{"compound": "NbSiSb", "space_group": "P4/nmm, No. 129", "system": "(100) facet, 3.6 Å thick film", "method": "PBEsol", "E_vac − EF [eV]": 4.35}
{"compound": "BaSrAgB2S6", "space_group": "Cm", "method": "PBEsol", "volume per atom [Å3/atom]": 21.5}
{"compound": "GaAl₃P₃As", "space_group": "Amm2, No. 38", "method": "HSE06", "calculated widest DOS gap near the Fermi level EF [eV]": 1.956, "calculated energy gap between occupied and unoccupied states [eV]": 1.956}
{"compound": "Sc₃AgIn₂", "space_group": "P3̄m1, No. 164", "system": "(101̄0) facet, 4.3 Å thick film", "method": "HSE06", "remark": "doubtful: it includes the strain energy of another functional's geometry", "surface energy γ [J/m^2]": 1.27}